First-principles data

1. transition state for diffusion of F into the Si-terminated tetragonal MoSi2(112) surface, the most weakly bound atom of an adsorbed layer of 9.7 F atoms/nm² (8 per cell), with the others left on the surface, between its most stable site up to 2.15 Å deep and that 2.15 to 4.3 Å deep: rev-vdW-DF2 (remark: a whole plane shifted sideways, so it may depend on the slab's size) signed vertical distance of F above the clean slab's top atoms -3.33 Å, shortest F–Si distance 1.75 Å, shortest F–Mo distance 2.04 Å, distance between F and its nearest F neighbour in the adsorbed layer 4.51 Å, atoms-in-molecules (AIM) charge of fluorine -0.95 e